Calculated properties

H2LaSi2Y (#38) by DFT (r2SCAN) -> formation enthalpy -0.79 eV per atom